| Crystal | Symmetry | Case | Method | Remark | Result | lab value |
|---|---|---|---|---|---|---|
| Sb6As8Te21 | P31c | - | HSE06 | - | calculated least direct gap 0.82 eV | - |
| IrAgS2 | R-3m | - | r²SCAN+rVV10 | - | volume 19 Å³ per atom | - |
| Al3GaP4 | P21/c | - | HSE06 | - | calculated least direct gap 2.65 eV; calculated band gap with spin-orbit coupling 2.57 eV | - |
| anorpiment (arsenic trisulfide) | - | - | DD-RSH-CAM with spin-orbit coupling | - | calculated excess of the least direct gap over the band gap by DD-RSH-CAM 0.27 eV | - |
| Nb2SnPbS4 | P3m1 | - | r2SCAN | - | density 6.08 g/cm³; energy above competing phases 102 meV/atom; cohesive energy 4.78 eV/atom; states at Fermi level 0.48 per eV per atom | - |
| MoVLiO6 | Cm | - | r2SCAN | - | calculated band gap 3.1 eV | - |
| Sr3Mg3Al8 | Immm | - | r2SCAN | - | energy of formation -0.2 eV per atom | - |
| AlY2Si | Amm2 | - | r2SCAN | - | net moment 0.0 μB per atom | - |
| Be3Cu2Mg | P6/mmm | (11-20) surface | r2SCAN | - | work function 4.4 eV | - |
| Ti4C3Bi | P63/mmc | - | r2SCAN | - | energy of formation -0.8 eV per atom | - |
| magnesium sulfide (MgS) | P63/mmc | - | HSE06 | - | calculated least direct gap 3.72 eV | - |
| aluminum thiophosphate (AlPS4) | P21/c | - | r²SCAN+rVV10 | - | net moment 0.0 μB per atom | - |
| InNi2Nd2 | Cmmm | - | r2SCAN | - | energy of formation -0.5 eV per atom | - |
| Hf2TaW3 | P-3m1 | (10-10) surface | r2SCAN | - | surface energy 2.7 J/m² | - |
| Pd3B | P6322 | (11-20) surface | RPBE | - | adsorption energy of O by RPBE 1.62 eV; adsorption energy of CO by RPBE -0.94 eV; adsorption energy of O less that of CO by RPBE 2.56 eV | - |
| RePt4 | I4/m | (301) surface | r2SCAN | - | surface energy 2.3 J/m² | - |
| Ag7Au2 | P-31m | - | r2SCAN | - | shear modulus 29 GPa; Young's modulus 81 GPa | - |
| H7Si14C14O3 | R-3 | - | r2SCAN | - | energy of formation -0.6 eV per atom | - |
| In2Li9N5 | P-1 | - | r2SCAN | - | density 3.67 g/cm³; energy above competing phases 53 meV/atom; cohesive energy 3.08 eV/atom | - |
| InLa3N2 | P63/mmc | - | r2SCAN | - | volume 23 Å³ per atom | - |
| Li2MgSnSe4 | I-42m | - | r²SCAN+rVV10 | - | net moment 0.0 μB per atom | - |
| BiTe2 | R-3m | - | rev-vdW-DF2 | - | net moment 0.0 μB per atom | - |
| L12 Co3V | - | - | r2SCAN | - | shear modulus 114 GPa; Young's modulus 293 GPa | - |
| CaMnO3 | Pnma | - | r²SCAN+U | - | largest atomic moment 2.53 μB; magnetisation 0.00 T; lead of parallel spins over the best other order -20 meV per magnetic atom | ordered moment = 2.6 μB (perovskite, for Mn, neutron diffraction) |
| BiLaO4 | P21/c | - | r2SCAN | - | density 7.64 g/cm³; energy above competing phases -15 meV/atom; cohesive energy 5.10 eV/atom | - |
| Ce2ThCmO8 | P4/mmm | (111) surface | r2SCAN | - | adsorption energy of H by the try's functional -2.07 eV | - |
| V2Gd2O2Se3 | C2/m | - | HSE06 | - | calculated least direct gap 2.52 eV; calculated band gap with spin-orbit coupling 2.44 eV | - |
| sperrylite (platinum diarsenide) | - | elements: metals | r²SCAN+rVV10 | - | energy of the cheapest swap of two unlike atoms 4.57 eV | - |
| CuInUS3 | Cmcm | - | HSE06 | - | calculated band gap 1.4 eV | - |
| Li2B6C15N3 | P-62m | - | r2SCAN | - | net moment 0.0 μB per atom | - |
| DyICl2 | C2/m | - | r²SCAN+rVV10 | - | bulk modulus 14 GPa | - |
| wurtzite-derived zinc silicon nitride | - | (110) surface | r²SCAN+rVV10 | may be polar | surface energy 2.6 J/m² | - |